Simulation summary

| crystal | space group | system | functional | remark | result |
|---|---|---|---|---|---|
| single Ag atom adsorbed on a suspended 2H-MoS2 monolayer | - | - | r2SCAN+rVV10 | not checked against measurements | uncharged-defect formation energy (μ_Ag from bulk fcc Ag) 2.29 eV |
| β-Si3N4 | P63/m | interstitial Cr | HSE06 | a lower state may be missing; this method missed its lab check | maximum stable charge state, q_max 2 e; lower end of the stable charge-state range -3 e |
| tetragonal hafnium(IV) oxide | - | interstitial tungsten (W(i)) | r²SCAN | this charge state isn't settled | distance between W and its nearest neighbor O in the +6 charge state 1.87 Å; distance between W and its nearest neighbor O in the +4 charge state 2.09 Å; distance between W and its nearest neighbor O in the +2 charge state 2.12 Å |
| hydroxylated α-cristobalite SiO2(101) with 4.9 single silanols per nm² | - | reaction O-Hf(C5H5)(NMe2)2* + H2S → O-Hf(C5H5)(NMe2)(SH)* + HNMe2 (co-reactant's ligand exchange; following O-H* + HfCp(NMe2)3 → O-Hf(C5H5)(NMe2)2* + HNMe2; the grafted Hf is bonded to one O of the surface), 1.63 nm² supercell | rev-vdW-DF2//r2SCAN+rVV10 | r2SCAN+rVV10 missed its lab check on barriers; a lower path may exist | ΔE‡ (from the adsorbed state) 0.68 eV; energy of the transition state above the separated reactants 0.26 eV; reverse activation barrier measured from the adsorbed final state 0.78 eV |